First-principles data

r²SCAN run on amorphous InGaZnO4 with a low mass density of 5.24 g cm⁻³, O atom (bonded to 1 Ga and 2 Zn; to 1 Ga and 3 Zn without the defect; 3.20 Å from the defect) at an O vacancy holding two H (charge 0; as two H on metals; the missing O was bonded to 2 Ga and 1 Zn; nearest metals Zn at 1.7 Å, Ga at 2.0 Å, Ga at 2.7 Å, Zn at 2.8 Å and Zn at 3.5 Å) (remark: such values missed their lab check; a learned potential made the glass; includes a lasting rearrangement of the glass) finished: ¹⁷O quadrupole coupling constant (C_Q) = 4.34 MHz, η (EFG) = 0.35
ωB97X-D3(BJ) run on product complex of the gas-phase abstraction Cu(acac)2 + OH → Cu(CH3C(O)CHC(CH2)O)(acac) + H2O, triplet; acac: acetylacetonate finished: length of the C–H bond that is cleaved in the reaction = 2.89 Å, Mayer bond index of the C-H bond that the reaction cleaves = 0.00, r(O–H) for the bond made in the reaction = 0.97 Å, Mayer bond order (MBO) of the O–H bond created during the reaction = 1.01
transition-state theory on r2SCAN+rVV10 run on pristine Cu(111), reaction Ru(dmbd)(CO)3 → Ru(dmbd)(CO)2* + CO* (Ru(dmbd)(CO)3 = tricarbonyl(2,3-dimethylbutadiene)ruthenium) at a full inhibitor layer of butanethiol (bound by BuSH → C4H9S* + ½ H2; 6.1 per nm²), cell footprint 1.48 nm², gas pressure set to 10 Pa (remark: not checked against measurements; a surface atom is drawn up, over an unknown barrier; from a constrained structure, not a true saddle; with estimated vibrations) finished: Arrhenius activation energy of the reaction from the adsorbed state at 250 °C = 4.89 eV, log10 of the forward prefactor in s⁻¹ at 250 °C, with the adsorbed state as the initial state = 11.1, base-10 logarithm of the unimolecular rate constant from the adsorbed state in s⁻¹ at 250 °C = -36.1, log10 γ (γ = reaction probability per collision) at 250 °C = -51.7
DLPNO-CCSD(T)/CBS//B3LYP-D4 plus ωB97M-V/SMD solvation run on aqueous Si etch reaction in which water assisted by the F⁻ ion splits the Si-Si bond of the model cluster Si(SiH3)(OH)2-SiH3, plus 3 explicit H2O, etchant conc. 1 M, proceeding associatively (remark: this method missed its lab check) finished: activation free energy at 25 °C (largest rise from the reactants or any earlier minimum) = 77.8 kJ mol⁻¹, log₁₀(k_TST/s⁻¹) per bond (25 °C, [etchant] = 1 M) = -0.8
r2SCAN+rVV10 run on a shorted capacitor of polar (Pca21) Hf0.5Zr0.5O2 (001) between Mo(110) electrodes, 8 cation planes thick, ordered alloy, bcc Mo strained to fit the film, abrupt single-domain model, polarization counted from cubic fluorite, with 1/6 O added for each outermost cation at its top interface, polarized away from the top interface, at the interface that the polarization points away from (remark: not checked against measurements) finished: interplanar distance from the film's interfacial cation layer to the nearest electrode plane = 2.87 Å, interface-plane rumpling on the electrode side = 0.28 Å, net charge of the nearer electrode half by Bader partitioning, normalised to interface area = 4.37 e/nm², average Bader charge of the film's outermost O atoms = -1.23 e, greatest out-of-plane protrusion of the film's O atoms past its interfacial cation layer = 1.67 Å
rev-vdW-DF2 run on SiH3SiH2SiH2 adsorbed on the CH2CHCH2-precovered Si-terminated CoSi2(111) surface (6.3 CH2CHCH2/nm²), periodic surface cell of 1.12 square nanometres (remark: the surface itself rearranges; the layer rearranges into a higher form than its reference, and a lower one may exist; an adsorbed state may be short-lived; the search may have missed a lower arrangement of the layer) finished: total net Bader charge summed over the adsorbate atoms = -0.03 e, work function change upon adsorption, ΔΦ = 0.00 eV, highest harmonic wavenumber of the adsorbate = 2239 1/cm
B2GP-PLYP-D3(BJ)//ωB97X-D3(BJ) run on the gas-phase dissociative electron attachment e⁻ + MoO(Me-amd) → Mo(Me-amd)⁻ + O, Me-amd: N,N'-dimethylacetamidinato (remark: not checked against measurements; a ground state's spin is unsure) finished: reaction threshold energy from thermochemistry at 0 K = 7.00 eV
ωB97M-V//ωB97X-D3(BJ) run on gaseous ZnCl2(thf), name: dichloro(tetrahydrofuran)zinc finished: energy change of the cation on relaxation from the neutral geometry = -0.89 eV
r2SCAN + a Boltzmann size-effect model run on OsAl (space group Pm-3m), (111) top surface, current along [10-1], single crystal with fully diffuse surfaces (remark: not checked against measurements; its bulk resistivity comes from a calculation that missed its lab check) finished: film resistivity ρ at t = 5 nm, T = 295 K = 12.8 μΩ-cm, film resistivity ρ at t = 10 nm, T = 295 K = 9.71 μΩ-cm, film resistivity ρ at t = 20 nm, T = 295 K = 8.01 μΩ-cm
ωB97X-D3(BJ) run on gaseous RhF6⁻, triplet, anion of: rhodium hexafluoride finished: minimum center–ligand bond length r(Rh–F) = 1.831 Å, longest centre–ligand distance r_max(Rh–F) = 1.871 Å, narrowest F–Rh–F angle = 90 degrees, widest F–Rh–F angle = 180 degrees
HSE06 ΔSCF on r2SCAN+rVV10 geometries run on amorphous SiO2 with 4.1 OH groups/nm², O atom (in Cl2MoO; bonded to Mo) of the adsorbed product of the step O-H* + O-MoOCl3* → (O)2MoOCl2* + HCl (earlier: MoOCl4 binds at O-H and loses Cl as HCl), coverage 0.69 × 10¹⁴ cm⁻² (remark: not checked against measurements; one small patch, and a learned potential made the glass; the surface is metastable, as it has a lower form; the product may have lower forms) finished: O 1s core-level shift (CLS) from the line of O bound to Mo in gas-phase MoOCl4 = -0.93 eV
rev-vdW-DF2 run on C2H6* dissociation to 2 CH3* on Rh(211) finished: transition-state C–C bond length for the bond being broken = 2.01 Å, absolute value of the transition-state imaginary frequency, frozen slab = 562 1/cm, net Bader charge of the adsorbate at the transition state = -0.04 e, change in forward activation energy on including zero-point energy = -0.10 eV
harmonic transition-state theory on rev-vdW-DF2 run on dissociation of adsorbed AlI4 into AlI3* and I* on Al-terminated θ-CuAl2(001) (remark: this method missed its lab check on barriers; an adsorbate has partly split) finished: log10 of the forward rate constant in s⁻¹ at 200 °C = 10.7, log10 of the forward rate constant in s⁻¹ at 300 °C = 10.9, log10 of the forward rate constant in s⁻¹ at 400 °C = 11.1
RPBE//rev-vdW-DF2 run on atomic iodine adsorbed as a layer on Al/Ir-terminated IrAl(110), periodic surface cell of 1.02 square nanometres (remark: not checked against measurements) finished: mean energy of formation per adsorbate from I2(g) at 6.8 per nm² = -0.88 eV, mean energy of formation per adsorbate from I2(g) at 7.8 per nm² = -0.69 eV, mean energy of formation per adsorbate from I2(g) at 8.8 per nm² = -0.40 eV
optB88-vdW//rev-vdW-DF2 run on decomposition step of surface-bound cyclic C(CH3)CH2CH2CH2CH to cyclic C(CH3)CH2CH2CHCH plus adsorbed H on Ir(211) (remark: the same calculation in rev-vdW-DF2 missed its lab check) finished: activation energy from the adsorbed reactant = 0.32 eV, transition-state energy relative to the gas-phase reactant = -1.87 eV
r2SCAN+rVV10 run on calcium-doped HfO2 in the polar Pca2_1 phase, Ca on 3.12% of cation sites with compensating V_O on 1.56% of O sites, epitaxially strained to the (111) plane of the polar phase at -3% biaxial strain, in its own lowest-energy orientation, single Hf31CaO63 SQS finished: Q_Bader(Ca), mean = 1.57 e, Q_Bader(Hf), mean = 2.72 e, Q_Bader(O), mean = -1.36 e